Calculated properties

rSCAN gives Hg3GeS2Se2 (space group Cmmm) a near-Fermi-level density of states (DOS, window half-width ≈ 0.2 eV) of 0.230 states/eV per atom.

HSE predicts that orthorhombic Hf₂OF₅ (space group Immm) has a near-Fermi-level density of states (DOS, window half-width ≈ 0.2 eV) of 0.255 states/eV per atom.

v2-sregTM gives Cr3Rh4 (space group I4/mmm) (+1.5% biaxial strain in the (001) plane) a near-Fermi-level density of states (DOS, window half-width ≈ 0.2 eV) of 1.052 states/eV per atom.

vdW-DF gives Sn3S2Se2Te2 (space group P3m1) a near-Fermi-level density of states (DOS, window half-width ≈ 0.2 eV) of 0.327 states/eV per atom.

GGA-PBEsol gives tetragonal Ba₅AuZn₄ (space group P4/mmm) (+1.5% uniaxial strain along [100]) a near-Fermi-level density of states (DOS, window half-width ≈ 0.2 eV) of 0.861 states/eV per atom and a uniaxial stress (tension positive) of 0.476 GPa.

r²SCAN gives hexagonal Cu₃Sn (space group P6₃/mmc) (+2.4% biaxial strain in the (11-20) plane, other dimensions held) (remark: doubtful) a near-Fermi-level density of states (DOS, window half-width ≈ 0.2 eV) of 0.284 states/eV per atom.

r²SCAN predicts that trigonal BaSi₂ (space group P-3m1) (-3% uniaxial strain along [1-100]) has a near-Fermi-level density of states (DOS, window half-width ≈ 0.2 eV) of 0.273 states/eV per atom, an avg. Fermi velocity v_F of 5.812 10⁵ m/s, an energy relative to the unstrained structure of 6.768 meV per atom and a uniaxial stress (tension positive) of -2.864 GPa.

HSE gives hexagonal Ni₆Ge₂Si (space group P-62m) a near-Fermi-level density of states (DOS, window half-width ≈ 0.2 eV) of 0.191 states/eV per atom.